HSE06 hybrid DFT run on rhombohedral barium titanate, Li at the Ti position (remark: this charge state isn't settled) finished: d_min(Li–O), q = +1 = 1.86 Å, Δr(Li) from the lattice site, q = +1 = 0.64 Å, d_min(Li–O), q = 0 = 1.89 Å, Δr(Li) from the lattice site, q = 0 = 0.60 Å, d_min(Li–O), q = -3 = 2.17 Å, Δr(Li) from the lattice site, q = -3 = 0.18 Å
PBEsol on r²SCAN geometries run on W2C (P-31m), Zn migration by the vacancy mechanism, on W's site, paired with a vacancy of W (remark: not checked against measurements; activation energies built on it missed their lab check) finished: E_m along [001] = 2.79 eV, upper bound on the 3D migration barrier = 3.39 eV, E_saddle,max (solute hops) − E_min (solute–vacancy pair) = 2.54 eV
DFT-LDA run on wurtzite-type ZnS with magnesium substituted on 33.3% of the cation sites, stress-free, Zn32Mg16S48 SQS supercell, one configuration (remark: not checked against measurements) finished: kt² = 1.5 %
transition-state theory on RPBE with PBEsol's prefactor run on one Ta adatom at the triangular-microfaceted B step of the Pt(111) surface (remark: the same calculation in r2SCAN+rVV10 missed its lab check on barriers; the adatom is metastable, as it's lower once it enters or rearranges the surface) finished: on-terrace surface-diffusion hopping rate per path at 25 °C = 3.7e+09 s⁻¹, on-terrace surface-diffusion hopping rate per path at 100 °C = 1.5e+10 s⁻¹, on-terrace surface-diffusion hopping rate per path at 250 °C = 6.8e+10 s⁻¹
r²SCAN + T-matrix and Boltzmann transport run on beta-silicon nitride, B at the Si position, charge 0, 1 unpaired e⁻, defect conc. 1E20/cm³ (remark: this method missed its lab check; leaves out scattering by the defect's spin or reorientation; this method makes the pure crystal's conductivity far too high) finished: mean phonon-defect scattering rate τ⁻¹ at 2 THz from the mass perturbation V_M alone = 0.047 ns⁻¹, mean phonon-defect scattering rate τ⁻¹ at 3 THz from the mass perturbation V_M alone = 0.30 ns⁻¹, mean phonon-defect scattering rate τ⁻¹ at 4 THz from the mass perturbation V_M alone = 0.72 ns⁻¹, mean phonon-defect scattering rate τ⁻¹ at 6 THz from the mass perturbation V_M alone = 3.8 ns⁻¹, mean phonon-defect scattering rate τ⁻¹ at 8 THz from the mass perturbation V_M alone = 13 ns⁻¹, mean phonon-defect scattering rate τ⁻¹ at 12 THz from the mass perturbation V_M alone = 22 ns⁻¹
transition-state theory on RPBE with PBEsol's prefactor run on single Ni adatom at a densely packed step edge of Rh(100) (remark: the same calculation in r2SCAN+rVV10 missed its lab check on barriers) finished: on-terrace surface-diffusion hopping rate per path at 25 °C = 0.78 s⁻¹, on-terrace surface-diffusion hopping rate per path at 100 °C = 270 s⁻¹, on-terrace surface-diffusion hopping rate per path at 250 °C = 210000 s⁻¹, on-terrace surface-diffusion hopping rate per path at 400 °C = 8.6e+06 s⁻¹
PBEsol (partly with r²SCAN force constants) + T-matrix run on MgO (Fm-3m), Sb on Mg's site, charge -1 (remark: not checked against measurements; the defect's scattering is probably a little low; a charged defect's resonance can depend on the cell's size) finished: frequency of the lowest phonon-scattering resonance, sharp or broad, determined from scattering phase shifts = 2.1 THz
PBEsol ΔSCF on r²SCAN+rVV10 geometries run on distorted form of the adsorbate-free c-TaN(100) surface, surface Ta atom (bonded to 5 N, and to N of the adsorbate; 0.3 Å below the adsorbate-free surface's top heavy atom; Ta-N 2.08 to 2.45 Å, Ta-adsorbate N 1.93 Å) beside reacted W(NtBu)2(NMe2)2 (split into C10H24N3W (on N and Ta) and C2H6N (on Ta)), coverage 0.65 × 10¹⁴ cm⁻² (remark: its lab check passed, but had no case like this; the thin slab distorts; the surface is metastable, as it has a lower form; the slab is probably too thin, so it may be 0.4 eV off; its calibration, in a metal, may not carry over; other products may be lower) finished: Ta 4f7/2 core-level binding energy (CLBE, Fermi-level reference, aligned to one measured peak) = 24.32 eV
r²SCAN+rVV10 run on organosilicate glass (SiCOH) with one methyl group to three Si (modelled as Si30C10O55H30), reaction Si-O + CH3OH → Si-OCH3 + H-O of one molecule with one Si-O bond, at one 1.63 Å bond picked for a low product, with the attacked Si bonded to 3 O and 1 C, and the leaving O to 2 Si at an angle of 151° to the bond, before the molecule comes (remark: the glass is a bond-switching model) finished: Bader charge on Si at the site of attack = 3.15 e, Bader effective charge of the departing O atom = -1.65 e
PW6B95-D3(BJ)//ωB97X-D3(BJ) run on RuCl4 + SiH2Cl2 → RuHCl3 + SiHCl3 (gas-phase ligand exchange) (remark: not checked against measurements; a ground state's spin is unsure) finished: Δ‡H at 298 K (singlet PES, referenced to separated reactants) = 56.0 kJ/mol
HSE06 hybrid DFT run on monoclinic HfO2 (P21/c), Sn on Hf's site next to Sn on Hf's site, charge -1, spin 1/2, about C1 symmetry, nucleus: Hf with 7 O at 2.06 to 2.24 Å, 4.0 Å from the atom with the most spin (remark: this charge is never the stable one) finished: local spin population from Voronoi analysis = 0.008 electrons, integrated d spin density inside the atomic PAW sphere = 0.006 electrons
r²SCAN+rVV10 run on Mg(Hf) substitutional point defect at the 180° domain wall with (100) wall plane in FE orthorhombic Pca2_1 HfO2, tetragonal order reversed, polar layers in registry, q = -2 e, defect site (0, 0, 0) referred to the non-polar parent cell, 1 defect / 51 Å² of wall (remark: not checked against measurements; uncorrected for its images' field, which can attract the wall) finished: trapping energy of the defect at the domain wall, positive if attractive = 0.288 eV, absolute energy difference between the two domains = 0.001 eV